Computed values

HSE06-D3(BJ)//r²SCAN+rVV10 run on Si(111), with one H on each top Si atom, etch step (*Si)SiBr3 + Br(g) → *Si• + SiBr4(g) (Br• breaking the last Si-Si back bond), 1.15 nm² cell (remark: not checked against measurements; its electronic state is in doubt; without the halogen atom's spin-orbit coupling) finished: energy of reaction from the isolated reactants to the adsorbed products, without desorption = -1.17 eV
optB88-vdW//rev-vdW-DF2 run on F loss from SiF4* to give SiF3* and F* on the Si-terminated (10-11) facet of hexagonal-phase MoSi2 (remark: not checked against measurements) finished: reaction energy at infinite separation of the adsorbed species = -0.24 eV
optB88-vdW//rev-vdW-DF2 run on Al(C2H5)F2(ads) → AlF2(ads) + C2H5(ads) on Al3Ti(110) with Al termination (remark: this method puts whole depositions too far uphill) finished: reaction energy at infinite separation of the adsorbed species = 0.54 eV
ωB97M-V//r²SCAN+rVV10 run on amorphous SiO2 surface with an OH density of 4.1 nm⁻², reaction MoOF4 → MoOF3* + F* (opening one of the surface's Si-O bonds), A = 1.45 nm² per cell (remark: not checked against measurements; one patch of a glass that a learned potential made; the slab has a lower form) finished: reaction energy with the products still adsorbed, referenced to the separated reactants = -1.45 eV
rev-vdW-DF2//r²SCAN+rVV10 run on Mo(110) whose terrace holds 5.4 Cl atoms per nm², etch step *MoO2 + *Cl → MoO2Cl(g) (the Mo is an adatom, and takes Cl from the terrace), surface area of 1.12 nm² per cell (remark: not checked against measurements; the initial surface has a lower form; the product is barely a minimum) finished: energy change of the surface reaction up to the adsorbed products, without desorption = 0.10 eV
RPBE//r²SCAN+rVV10 run on otherwise clean silicon (001)-(2×1) surface whose top atomic layer is germanium, reaction GeH3* → GeH2* + H* (decomposition of an adsorbed fragment; the group's H moves to a surface Ge atom that is three or more bonds from its site, and its Ge atom bonds to a surface Ge atom that is two bonds from its site) at the two atoms of one dimer (Ge-GeH3 and Ge-H), A = 2.36 nm² per surface cell (remark: not checked against measurements; a state with two lone dangling bonds may have a lower, spin-polarized form) finished: energy of the products relative to the reactants = 0.38 eV
r²SCAN+rVV10 run on hydroxylated monoclinic ZrO2(-111), with 4.5 bridging OH per nm², reaction [C4H10O3P]H* + MoCl5 → [C4H10O3P]MoCl4* + HCl at a full inhibitor layer of butylphosphonic acid (bound by BuPO3H2 + OH* → PC4H10O3* + H2O; 4.5 per nm²), less one molecule per cell,, 1.33 nm² cell (remark: not checked against measurements; a chelated product may be lower; the reference layer relaxed to a lower form; the separated products may be too high) finished: net reaction energy with reactants and products at infinite separation = 0.04 eV
r²SCAN+rVV10//rev-vdW-DF2 run on the reaction SiCl2OC(CH3)(CHC(CH3)(O))* → acac* + SiCl2* on Si-terminated CoSi2(111), acac: acetylacetonate (remark: not checked against measurements) finished: reaction energy at infinite separation of the adsorbed species = 0.62 eV